Simulation summary

crystal & system & method & remark & result \\
\hline
gas-phase ligand exchange Pt(acac)2 + Al(CH3)2Cl → Pt(acac)Cl + Al(acac)(CH3)2 & acac: acetylacetonate & PBE0-D3(BJ)//ωB97X-D3(BJ) & not checked against measurements & ΔH_TS (298 K, singlet, step 1 of 2, vs. separated reactants) -9.7 kJ mol⁻¹ \\
amorphous phase of In-Ga-Zn-O with 1:3:2 cation stoichiometry & O atom (bonded to 1 In and 2 Ga; 3.19 Å from the defect) at an O vacancy (charge +2; the missing O was bonded to 1 In and 2 Ga; nearest metals In at 2.2 Å, Ga at 2.4 Å, Ga at 2.8 Å, Ga at 2.9 Å and Zn at 3.0 Å) & DFT-r2SCAN & such values missed their lab check; a learned potential made the glass & ¹⁷O quadrupolar coupling constant C_Q 3.92 MHz; η_Q 0.65 \\